HSE06 on r2SCAN geometries gives germanium (space group Fd-3m) with a substitutional thallium concentration of 1.4×10²¹ atoms/cm³ (3.12 at.%) (neutral dopants in a periodic supercell, undoped r2SCAN lattice parameters, without SOC, CBM taken at L) (remark: not checked against measurements) a ratio of free-hole concentration to dopant concentration of 1.
LAK on r2SCAN geometries predicts that Zn-substituted GaN (P63mc, Ga-site dopant fraction 6.25%, dopant concentration 2.7×10²¹ cm⁻³) (neutral dopants arranged periodically, fixed undoped r2SCAN cell, without spin-orbit interaction) (remark: not checked against measurements; one dopant per cell can't show mixed charge states) has a ratio of free-hole concentration to dopant concentration of 1.
LAK on r2SCAN geometries gives InAs (F-43m) with Mg replacing 3.12% of the In atoms (5.6×10²⁰ cm⁻³) (periodic doping, neutral charge state, lattice vectors held at pristine r2SCAN+rVV10 values, SOC off) (remark: not checked against measurements) a ratio of free-hole concentration to dopant concentration of 1.
r2SCAN meta-GGA predicts that SiGe (F-43m) with B on 3.7% of the Ge sites (8.7×10²⁰ cm⁻³) (ordered alloy, periodic array of neutral dopants, at the undoped r2SCAN lattice, no spin-orbit coupling) (remark: not checked against measurements) has a ratio of free-hole concentration to dopant concentration of 1.
r2SCAN meta-GGA predicts that Si3Ge in the P-4m2 structure with 2.08% substitution of Ge by B (2.5×10²⁰ cm⁻³) (ordered alloy supercell, periodic charge-neutral doping, pristine r2SCAN lattice constants, SOC not included) (remark: not checked against measurements) has a ratio of free-hole concentration to dopant concentration of 1.
TASK on r2SCAN+rVV10 geometries gives 2H-MoTe2 (P63/mmc) with As on 2.08% of the Te sites (5.4×10²⁰ cm⁻³) (bulk layered crystal, periodic array of neutral dopants, at the undoped r2SCAN+rVV10 lattice, no spin-orbit coupling) (remark: not checked against measurements) a ratio of free-hole concentration to dopant concentration of 1.
HSE06 on r2SCAN geometries predicts that heavily beryllium-doped InP (F-43m, 1.2×10²¹ dopant atoms/cm³ on 6.25% of the indium sites) (periodic doping, neutral charge state, lattice vectors held at pristine r2SCAN+rVV10 values, SOC off) (remark: not checked against measurements) has a ratio of free-hole concentration to dopant concentration of 1 and a theoretical band gap E_g of the undoped host of 1.389 eV.
HSE06 on r2SCAN+rVV10 geometries gives 2H-MoS2 (P63/mmc) with Ta on 4.17% of the Mo sites (7.7×10²⁰ cm⁻³) (bulk layered crystal, periodic array of neutral dopants, at the undoped r2SCAN+rVV10 lattice, no spin-orbit coupling) (remark: not checked against measurements) a ratio of free-hole concentration to dopant concentration of 1 and a theoretical band gap E_g of the undoped host of 1.489 eV.
LAK on r2SCAN geometries predicts that heavily zinc-doped InAs (F-43m, 1.1×10²¹ dopant atoms/cm³ on 6.25% of the indium sites) (periodic doping, neutral charge state, lattice vectors held at pristine r2SCAN+rVV10 values, SOC off) (remark: not checked against measurements) has a ratio of free-hole concentration to dopant concentration of 1.
LAK on r2SCAN+rVV10 geometries predicts that 2H-phase MoSe2 (P63/mmc) with 2% Ta-for-Mo substitution (dopant concentration 3.2×10²⁰ cm⁻³) (non-SOC calculation, bulk layered phase, ordered array of charge-neutral dopants, undoped lattice constants from r2SCAN+rVV10) (remark: not checked against measurements) has a ratio of free-hole concentration to dopant concentration of 1.
LAK on r2SCAN+rVV10 geometries gives 2H-WS2 (space group P63/mmc) doped with 2.3×10²¹ cm⁻³ phosphorus occupying 6.25% of the sulfur sites (non-SOC calculation, bulk layered phase, ordered array of charge-neutral dopants, undoped lattice constants from r2SCAN+rVV10) (remark: not checked against measurements) a ratio of free-hole concentration to dopant concentration of 1.
r2SCAN meta-GGA predicts that 4H-SiC (P63mc) with Ga on 2.08% of the Si sites (1.0×10²¹ cm⁻³) (periodic array of neutral dopants, site beside 4 C (hexagonal), at the undoped r2SCAN lattice, site symmetry 3m, no spin-orbit coupling) (remark: not checked against measurements; another form is close in energy, and other methods may prefer it) has a ratio of free-hole concentration to dopant concentration of 1.
LAK on r2SCAN geometries gives heavily carbon-doped InAs (F-43m, 1.1×10²¹ dopant atoms/cm³ on 6.25% of the arsenic sites) (periodic doping, neutral charge state, lattice vectors held at pristine r2SCAN+rVV10 values, SOC off) (remark: not checked against measurements) a ratio of free-hole concentration to dopant concentration of 1.
TASK on r2SCAN geometries gives Ge (Fd-3m) with B on 1.56% of the Ge sites (6.8×10²⁰ cm⁻³) (periodic array of neutral dopants, at the undoped r2SCAN lattice, no spin-orbit coupling, conduction band edge taken at L) (remark: not checked against measurements) a ratio of free-hole concentration to dopant concentration of 1.
LAK on r2SCAN+rVV10 geometries predicts that 2H-MoSe2 (P63/mmc) with As on 2.08% of the Se sites (6.7×10²⁰ cm⁻³) (bulk layered crystal, periodic array of neutral dopants, at the undoped r2SCAN+rVV10 lattice, no spin-orbit coupling) (remark: not checked against measurements) has a ratio of free-hole concentration to dopant concentration of 1.
r2SCAN meta-GGA predicts that Ga-doped Si3Ge (P-4m2, 1.5×10²¹ cm⁻³, 4.17% of Si sites substituted) (ordered alloy, periodic array of neutral dopants, site beside 2 Si and 2 Ge, at the undoped r2SCAN lattice, site symmetry mm2, no spin-orbit coupling) (remark: not checked against measurements; another form is close in energy, and other methods may prefer it) has a ratio of free-hole concentration to dopant concentration of 1.
r2SCAN on r2SCAN+rVV10 geometries gives 2H-WS2 (P63/mmc) with V on 12.5% of the W sites (2.3×10²¹ cm⁻³) (bulk layered crystal, periodic array of neutral dopants, at the undoped r2SCAN+rVV10 lattice, no spin-orbit coupling) (remark: not checked against measurements) a ratio of free-hole concentration to dopant concentration of 1.
r2SCAN meta-GGA gives SiGe (F-43m) with Ga replacing 3.7% of the Ge atoms (8.7×10²⁰ cm⁻³) (ordered alloy supercell, periodic charge-neutral doping, pristine r2SCAN lattice constants, SOC not included) (remark: not checked against measurements) a ratio of free-hole concentration to dopant concentration of 1.
TASK on r2SCAN+rVV10 geometries gives 2H-MoSe2 (P63/mmc) with Nb on 3.12% of the Mo sites (5.0×10²⁰ cm⁻³) (bulk layered crystal, periodic array of neutral dopants, at the undoped r2SCAN+rVV10 lattice, no spin-orbit coupling) (remark: not checked against measurements) a ratio of free-hole concentration to dopant concentration of 1.
LAK on r2SCAN geometries predicts that Si3Ge (P-4m2) with Al on 6.25% of the Ge sites (7.5×10²⁰ cm⁻³) (ordered alloy, periodic array of neutral dopants, at the undoped r2SCAN lattice, no spin-orbit coupling) (remark: not checked against measurements) has a ratio of free-hole concentration to dopant concentration of 1.
r2SCAN meta-GGA gives Si3Ge in the P-4m2 structure with 1.56% substitution of Ge by In (1.9×10²⁰ cm⁻³) (ordered alloy supercell, periodic charge-neutral doping, pristine r2SCAN lattice constants, SOC not included) (remark: not checked against measurements) a ratio of free-hole concentration to dopant concentration of 1.
TASK on r2SCAN geometries gives germanium (space group Fd-3m) substitutionally doped with aluminum to 6.8×10²⁰ atoms/cm³ (1.56 atomic percent) (neutral dopants in a periodic supercell, undoped r2SCAN lattice parameters, without SOC, CBM taken at L) (remark: not checked against measurements) a ratio of free-hole concentration to dopant concentration of 1.
r2SCAN meta-GGA predicts that InP (F-43m) with Si replacing 3.12% of the P atoms (6.1×10²⁰ cm⁻³) (periodic doping, neutral charge state, lattice vectors held at pristine r2SCAN+rVV10 values, SOC off) (remark: not checked against measurements) has a ratio of free-hole concentration to dopant concentration of 1.
r2SCAN meta-GGA predicts that silicon (space group Fd-3m) substitutionally doped with boron to 9.2×10²⁰ atoms/cm³ (1.85 atomic percent) (neutral dopants arranged periodically, fixed undoped r2SCAN cell, without spin-orbit interaction) (remark: not checked against measurements) has a ratio of free-hole concentration to dopant concentration of 1.